Calculations on C14 CeOs$_{2}$ (space group P6$_{3}$/mmc, no. 194) with PBEsol with spin–orbit coupling yield a resistivity ρ at 300 K of 110 μΩ-cm.
Calculations on Ba$_{2}$Ca(BO$_{3}$)$_{2}$ (space group C2/m, no. 12) (600 K) with r²SCAN yield a third- to second-order force ratio F$_{3}$/F$_{2}$ in percent at classical thermal displacements of 20, a 4ph percentage of the scattering rate of heat-carrying modes of 23 and a percentage of lattice thermal conductivity from wave-like tunnelling of 29.
Calculations on BaSrSiO$_{4}$ (space group P2$_{1}$2$_{1}$2$_{1}$, no. 19) with r²SCAN yield a wavenumber ν̃ of the most intense IR line of 931 cm^-1, an IR intensity of the most intense mode of 753 km/mol, a total intensity of the IR-active modes of 4354 km/mol and a max. polar LO freq. of 1005 cm^-1.
Calculations on BaPtGe (space group P2$_{1}$3, no. 198) with PBEsol with spin–orbit coupling yield a Drude plasma frequency of 2.2 eV, an rms electron speed at E$_{F}$ of 0.47 ×10⁶ m/s, a Fermi-level density of states g(E$_{F}$) summed over spin of 0.22 per eV per atom, a λ of 0.20, a λ$_{tr}$ of 0.19 and a phonon energy at 50% of the integrated transport EPC strength λ$_{tr}$ of 11 meV.
Calculations on FeNbS$_{5}$ (space group P2$_{1}$/m, no. 11) with r2SCAN+rVV10 yield an rms atomic displacement of iron per Cartesian direction at 0 K of 0.049 Å, an rms atomic displacement of niobium per Cartesian direction at 0 K of 0.035 Å and an rms atomic displacement of sulfur per Cartesian direction at 0 K of 0.051 Å.
With r²SCAN, we obtain for ZnGeAsP (space group I212121) (at 600 K) a κ$_{L}$,a of 10 W/m·K, a b-axis lattice thermal conductivity of 11 W/m·K and a c-axis phonon thermal conductivity k$_{ph}$ of 10 W/m·K.
With r²SCAN, we obtain for Y$_{3}$Mg$_{3}$Pt$_{2}$Cu (space group P$\bar{6}$2m, no. 189) a ρ (I ∥ a) at 300 K of 57 μΩ-cm and a resistivity ρ$_{c}$ at T = 300 K of 21 μΩ-cm.
With r²SCAN, we obtain for La$_{4}$Pd$_{12}$Cu (space group Im$\bar{3}$m, no. 229) a T$_{c}$ (μ* = 0.10) of 0.00 K and a T$_{c}$ (μ* = 0.16) of 0.00 K.
With r2SCAN with spin–orbit coupling, we obtain for electrons in Ba3Nb2O2(PO4)4 (space group P-1) (remark: The electrons are so heavy that they may hop rather than move in bands, which the calculation assumes) a Seebeck coefficient S at T = 300 K and doping concentration 1e+18 cm⁻³ of -757 μV K⁻¹, a Seebeck coefficient S at T = 300 K and doping concentration 1e+19 cm⁻³ of -558 μV K⁻¹, a Seebeck coefficient S at T = 300 K and doping concentration 1e+20 cm⁻³ of -359 μV K⁻¹ and a Seebeck coefficient S at T = 300 K and doping concentration 1e+21 cm⁻³ of -153 μV K⁻¹.
With r2SCAN+U, we obtain for MgFeInO$_{4}$ (space group Imma, no. 74) an average vibrational frequency of the magnesium atoms of 319 cm^-1, an average vibrational frequency of the iron atoms of 265 cm^-1, an average vibrational frequency of the indium atoms of 184 cm^-1 and an average vibrational frequency of the oxygen atoms of 436 cm^-1.
Calculations on NbOF3 (space group Cmcm) with r2SCAN and r2SCAN+rVV10 yield a max. polar LO freq. of 1031 cm^-1.
Calculations on Sr2MnTiO5 (space group Ima2) with r2SCAN+U and HSE06 yield a maximum e$_{33}$ over all directions of 2.03 C m⁻², a longitudinal d$_{max}$ of 15.6 pC/N, a largest shear component of the piezoelectric strain tensor of 33.8 pC/N, an absolute hydrostatic piezoelectric constant d$_{h}$ of 7.8 pC/N, a max. longitudinal piezo voltage constant g of 40.4 mV m/N and a highest thickness coupling coefficient k_t² of 4.3 %.
With HSE06 with spin–orbit coupling, we obtain for p-type transport in ordered Ba$_{1.5}$Sr$_{0.5}$Ge (space group Ibam, no. 72) a Seebeck coefficient S at T = 300 K and doping concentration 1e+18 cm⁻³ of 389 μV K⁻¹, a Seebeck coefficient S at T = 300 K and doping concentration 1e+19 cm⁻³ of 219 μV K⁻¹, a Seebeck coefficient S at T = 300 K and doping concentration 1e+20 cm⁻³ of 106 μV K⁻¹ and a Seebeck coefficient S at T = 300 K and doping concentration 1e+21 cm⁻³ of 23 μV K⁻¹.
Calculations on KCa2(HPO4)(H2PO4)3·2H2O (space group P1) with r²SCAN (remark: signs depend on the cell's orientation) yield a second-order nonlinear coefficient d$_{32}$ of 0.04 pm/V, a second-order nonlinear coefficient d$_{16}$ of -0.03 pm/V, a second-order nonlinear coefficient d$_{11}$ of -0.02 pm/V and a second-order nonlinear coefficient d$_{22}$ of -0.01 pm/V.
With r²SCAN, we obtain for Zr3Pt4Sb4 (space group I-42m) an rms atomic displacement of zirconium per Cartesian direction at 0 K of 0.033 Å, an rms atomic displacement of platinum per Cartesian direction at 0 K of 0.030 Å and an rms atomic displacement of antimony per Cartesian direction at 0 K of 0.034 Å.
Calculations on Ba2Cu2FeF12 (space group P-1) with PBEsol+U (remark: without LO-TO splitting) yield a highest Γ-point phonon frequency of 658 cm^-1.
Calculations on electrons in NaGe2N3 (space group Cmc21) with HSE06 with spin–orbit coupling yield a Seebeck coefficient S at T = 300 K and doping concentration 1e+18 cm⁻³ of -333 μV K⁻¹, a Seebeck coefficient S at T = 300 K and doping concentration 1e+19 cm⁻³ of -151 μV K⁻¹ and a Seebeck coefficient S at T = 300 K and doping concentration 1e+20 cm⁻³ of -41 μV K⁻¹.
With r2SCAN with spin–orbit coupling, we obtain for electron carriers in ordered Mg$_{0.2}$Cd$_{0.8}$S (space group R3m, no. 160) a Seebeck coefficient S at T = 300 K and doping concentration 1e+18 cm⁻³ of -281 μV K⁻¹, a Seebeck coefficient S at T = 300 K and doping concentration 1e+19 cm⁻³ of -112 μV K⁻¹ and a Seebeck coefficient S at T = 300 K and doping concentration 1e+20 cm⁻³ of -28 μV K⁻¹.
Calculations on TlMnZrF7 (space group Cmcm) with r2SCAN+U yield a formation energy from the elements of -3.4 eV per atom.
Calculations on TmAl (space group Pbcm, no. 57) with r²SCAN yield a phonon energy at 50% accumulation of the 77 K electrical resistivity of 10 meV.
With r2SCAN with spin–orbit coupling, we obtain for electron carriers in BaLaAuTe$_{3}$ (space group Cmcm, no. 63) (remark: The undoped crystal's own electrons and holes change the coefficient by 10 μV/K or more up to 10¹⁸ per cm³ at 900 K, and the second set's often at heavier doping and lower temperature too. Those values hang on the gap, and on giving electrons and holes the same relaxation time. r2SCAN usually makes a gap too narrow. HSE06 gives these bands a gap of 1.17 eV) a Seebeck coefficient S at T = 300 K and doping concentration 1e+18 cm⁻³ of -498 μV K⁻¹, a Seebeck coefficient S at T = 300 K and doping concentration 1e+19 cm⁻³ of -301 μV K⁻¹, a Seebeck coefficient S at T = 300 K and doping concentration 1e+20 cm⁻³ of -123 μV K⁻¹ and a Seebeck coefficient S at T = 300 K and doping concentration 1e+21 cm⁻³ of -28 μV K⁻¹.
Calculations on Co$_{3}$(PO$_{4}$)$_{2}$·8H$_{2}$O (space group C2/m, no. 12) with r2SCAN+U+rVV10 yield a net magnetization of 0.1 Bohr magnetons per atom.
With HSE06 with spin–orbit coupling, we obtain for holes in Ba3Al2P4 (space group C2/c) a Seebeck coefficient S at T = 600 K and doping concentration 1e+18 cm⁻³ of 593 μV K⁻¹, a Seebeck coefficient S at T = 600 K and doping concentration 1e+19 cm⁻³ of 396 μV K⁻¹, a Seebeck coefficient S at T = 600 K and doping concentration 1e+20 cm⁻³ of 212 μV K⁻¹ and a Seebeck coefficient S at T = 600 K and doping concentration 1e+21 cm⁻³ of 84 μV K⁻¹.
With r²SCAN, we obtain for Ag$_{4}$SiS$_{4}$ (space group C2, no. 5) (remark: signs depend on the cell's orientation) a second-order nonlinear coefficient d$_{16}$ of -54.6 pm/V, a second-order nonlinear coefficient d$_{23}$ of 48.3 pm/V, a second-order nonlinear coefficient d$_{22}$ of -12.4 pm/V and a second-order nonlinear coefficient d$_{14}$ of 12.3 pm/V.